First-principles data

| compound | space group | case | method | remark | result |
|---|---|---|---|---|---|
| gas-phase reaction LaCp2(OtBu) → LaCp2 + OtBu | - | - | PBE0-D3(BJ) | not checked against measurements | reaction entropy at a temperature of 298 K and a pressure of 1 bar 175 J/(mol K) |
| 2H-MoS2 | P63/mmc | O on S's site next to interstitial H, 2H polytype, at the measured lattice, charge 0, Cs symmetry | r2SCAN | - | H-O bond distance at the defect site 0.975 angstrom; total spin magnetic moment 1 μ_B |
| hexagonal La2O3 | P-3m1 | N on O's site next to N on O's site, charge +2, spin 1, on the O site with 6 La at a mean 2.73 Å and the O site with 4 La at a mean 2.39 Å, about Cs symmetry, nucleus: La with 6 O at 2.31 to 2.86 Å and 1 N at 2.70 Å, 2.7 Å from the atom with the most spin, mean of 2 alike | r2SCAN on HSE06 geometries | the isotropic part lacks core polarization | ¹³⁹La isotropic hyperfine coupling constant 37.3 MHz; anisotropic ¹³⁹La hyperfine coupling constant b (A∥ = a + 2b) 7.10 MHz |
| gas-phase dissociative ionization e⁻ + CrO2(OH)(OiPr) → CrO2(OiPr)⁺ (rearranged) + OH + 2 e⁻ | - | - | r2SCAN-D4//ωB97X-D3(BJ) | not checked against measurements | thermochemical threshold Eth(0 K) 11.82 eV |